Computed values

With LAK, we obtain for the sodium copper sulfide NaCu$_{4}$S$_{4}$ [P$\bar{3}$m1] (DFT-r2SCAN optimised crystal structure) a ρλ along the a axis at constant λ of 18.6 ×10⁻¹⁶ Ω m², a (ρ₀λ)_c, constant mean free path of 3700 ×10⁻¹⁶ Ω m² and a constant-mean-free-path ρλ (harmonic mean over the three principal axes) of 27.9 ×10⁻¹⁶ Ω m².
Calculations on HfI4 adsorbed on a full inhibitor layer of acetylacetone (enol) (bound by Hacac + NH2* → C5H7O2* + NH3; 3.4 per nm²), less one molecule per cell, on a-Si$_{3}$N$_{4}$ with 4.3 NH$_{2}$/nm² and 4.3 NH/nm² (simulation cell cross-section 1.16 nm²) with r2SCAN+rVV10 (remark: one patch of a glass that a learned potential made; the slab has a lower form) yield a shortest Hf–O distance between the molecule and an inhibitor (Hf in the molecule, O in the inhibitor) of 2.07 angstrom, a vertical position of the precursor's Hf atom relative to the topmost non-hydrogen atom of the unperturbed layer, positive above of 1.8 angstrom and a total Bader charge of the adsorbed molecule of -0.05 e.
Calculations on the reaction 5 PtSi(s) + Pt(acac)2(g) → 3 Pt2Si(s) + 2 SiO2(s) + 13/2 C(s) + 7/2 CH4(g) (acac: acetylacetonate) with rev-vdW-DF2 (remark: this method missed its lab check, putting depositions too far uphill) yield a ΔE$_{el}$ for the reaction of -13.15 eV, a reaction free energy at 200 °C with each gas at 1 bar of -14.18 eV, a reaction free energy at 300 °C with each gas at 1 bar of -14.36 eV and a reaction free energy at 400 °C with each gas at 1 bar of -14.52 eV.
Calculations on one H atom captured by the Zr monovacancy in zirconium silicide ZrSi$_{2}$ [Cmcm] (H coordination: 1 Si + 1 Zr) with PBEsol on rescaled r2SCAN geometries (remark: not checked against measurements) yield a vacancy trapping energy of interstitial hydrogen neglecting zero-point energy (positive when trapping is favorable) of 0.43 eV.
Calculations on acac adsorbed on Al/Ni-terminated NiAl(110) precovered with 6.4 O per nm² (0.94 nm² cell, acac: acetylacetonate) with rev-vdW-DF2 (remark: this method missed its lab check on clean surfaces; the search may have missed a lower arrangement of the layer) yield a formation energy relative to CH$_{4}$(g), H$_{2}$O(g) and H$_{2}$(g) of 3.55 eV and a change in adsorption energy relative to the clean surface (positive = weaker binding) of -0.46 eV.
Calculations on the aqueous conversion of [RuO2F2(OH)]⁻ (trigonal bipyramidal, triplet) to [RuO2F2(OH)]⁻ (trigonal bipyramidal, singlet) with ωB97M-V/SMD//B3LYP-D4 with 12 explicit outer waters and a learned potential's vibrations (remark: not checked against measurements; unsure by about 10 kJ/mol) yield a standard Gibbs free energy change at 25 °C of 32.0 kJ/mol.
With ωB97M-V//ωB97X-D3(BJ), we obtain for the gas-phase oxidative addition Ir(Me-amd)(CO)2 + SiH4 → IrH(Me-amd)(SiH3)(CO)2 (Me-amd: N,N'-dimethylacetamidinate) (remark: this method missed its lab check on transition metals' reaction enthalpies) an enthalpy change of the reaction at 298 K of -61.2 kJ/mol, a ΔG of reaction at 100 °C and 1 bar of -5.6 kJ/mol, a ΔG of reaction at 200 °C and 1 bar of 9.4 kJ/mol, a ΔG of reaction at 300 °C and 1 bar of 24.3 kJ/mol and a ΔG of reaction at 400 °C and 1 bar of 39.0 kJ/mol.
Calculations on the reaction [CH3O3S]* + MoCl5 → Cl* + [CH3O3S]MoCl4 at a full inhibitor layer of methanesulfonic acid (bound by MeSO3H + OH* → CH3SO3* + H2O; 3.4 per nm²) on a-SiO$_{2}$ slab with 4.1 surface OH per nm² (supercell area 1.45 nm², p$_{gas}$ = 10 Pa) with transition-state theory on HSE06-D3(BJ)//r2SCAN+rVV10 (remark: not checked against measurements; a structure isn't fully relaxed; from a constrained structure, not a true saddle; one patch of a glass that a learned potential made; the slab has a lower form; with estimated vibrations) yield a log10(r$_{net}$ / s⁻¹) per site at 250 °C, competing reactions neglected of -5.2, a log10(r$_{net}$ / s⁻¹) per site at 400 °C, competing reactions neglected of -4.2 and a log10(r$_{net}$ / s⁻¹) per site at 550 °C, competing reactions neglected of -3.5.